When P-3m1 Ti2O(10-10) on Cmce FeSi2(201) is calculated with r2SCAN+rVV10 with HSE06 band edges (remark: this method failed a lab check: a barrier's change between two metals on one substrate), the electron barrier is 1.09 eV and the hole barrier is 0.53 eV.

We ran r2SCAN+rVV10 with HSE06 band edges on the tetragonal MoO2(001)/LaVO4(001) contact (remark: this method failed a lab check: a barrier's change between two metals on one substrate) and found that its electron barrier is 1.43 eV and its hole barrier is 3.68 eV.

We ran r2SCAN with HSE06 band edges on V3B2 on top of ZnTe(001) (remark: this method failed its lab check) and found that its electron barrier is 1.21 eV and its hole barrier is 0.75 eV.

We ran r2SCAN+rVV10 with HSE06 band edges on the PtCoO2(0001)/SrNb2O6(011) contact (remark: this method failed a lab check: a barrier's change between two metals on one substrate) and found that its electron barrier is 1.00 eV and its hole barrier is 3.51 eV.

When Cu(111) on LaScO3(100) (orthorhombic perovskite structure) is calculated with r2SCAN+rVV10 with HSE06 band edges, the electron barrier is 2.48 eV.

We ran r2SCAN+rVV10 with HSE06 band edges on P63/mmc Be(0001) on Fm-3m MgO(100) (remark: this method failed a lab check: a barrier's change between two metals on one substrate) and found that its electron barrier is 4.31 eV and its hole barrier is 2.38 eV.

When the MgAg(100)/GaBO3(10-14) contact is calculated with r2SCAN+rVV10 with HSE06 band edges (remark: this method failed a lab check: a barrier's change between two metals on one substrate), the electron barrier is 1.66 eV and the hole barrier is 4.65 eV.

When amorphous Ca0.6Er0.4O1.03N0.11 on 4H-SiC is calculated with r2SCAN with hybrid band edges (remark: a learned potential made the glass; this method failed a lab check: barrier for electrons; 4f levels left out), the electron barrier is -0.576 eV.

When RhSn2 on top of ZnO(000-1) is calculated with r2SCAN with HSE06 band edges (remark: this method failed its lab check), the electron barrier is 0.32 eV and the hole barrier is 2.18 eV.

When the ZrRu(111)/Mg4Nb2O9(0001) contact is calculated with r2SCAN+rVV10 with HSE06 band edges (remark: this method failed a lab check: a barrier's change between two metals on one substrate), the electron barrier is 0.61 eV and the hole barrier is 4.64 eV.

We ran r2SCAN with HSE06 band edges on Er3Si5 on AlGaSb2(001) (remark: this method failed a lab check: a barrier's change between two contacts on one III–V crystal; this method failed a lab check: a barrier's change between two nitrides or other such compounds on Si or Ge; 4f levels left out) and found that its electron barrier is 0.37 eV and its hole barrier is 0.48 eV.

When Ni2Si on top of Si(111), with P segregation is calculated with r2SCAN with HSE06 band edges (remark: this method failed its lab check), the electron barrier is -0.02 eV and the hole barrier is 1.13 eV.

When Ag(111) on AlN(11−20) (wurtzite structure) is calculated with r2SCAN+rVV10 with HSE06 band edges, the electron barrier is 2.93 eV.

When NiSi2 on top of c-BN(110) is calculated with r2SCAN with HSE06 band edges (remark: this method failed its lab check), the electron barrier is 2.62 eV and the hole barrier is 3.16 eV.

When Er3Si5 on top of Si(110) is calculated with r2SCAN with HSE06 band edges (remark: 4f levels left out), the electron barrier is 0.66 eV and the hole barrier is 0.46 eV.

When Zr3Si2 on top of Si(111), with Ir segregation is calculated with r2SCAN with HSE06 band edges (remark: this method failed its lab check), the electron barrier is 0.38 eV and the hole barrier is 0.74 eV.